Calculated properties

DFT (r2SCAN) predicts that MoPt2GeSi2 [Pmc21] has a reflectance (450 nm) of 45 %, a reflectance (550 nm) of 44 %, a reflectance (633 nm) of 47 % and a reflectance (650 nm) of 47 %.